DFT results

LaCrO4 (P21/c), neutral La vacancy, La-rich; r2SCAN+U; formation enthalpy 9.76 eV
Sc4Rh7Ge6 (Im-3m), Va_{Sc}[0], Sc-rich; r2SCAN; formation enthalpy 4.00 eV
MgZn2O3 (Cc), neutral Zn vacancy, site 4a at 0.0 0.25 0.5, Zn-rich; r2SCAN; formation enthalpy 6.52 eV
Mg3ZnGa (C2/m), neutral Ga vacancy, Ga-rich; r2SCAN; formation enthalpy 0.63 eV
Ti5CN4 (R-3m), neutral C vacancy, C-rich; r2SCAN; formation enthalpy 1.14 eV
TiAsTe (Immm), Va_{Ti}[0], Ti-rich; r2SCAN; formation enthalpy 4.31 eV
Ba2CoB6O12 (R-3), Va_{B}[0], B-rich; r2SCAN+U; formation enthalpy 8.67 eV
Ba5In2Bi5 (C2/m), neutral In vacancy, In-rich; r2SCAN+rVV10; formation enthalpy -0.30 eV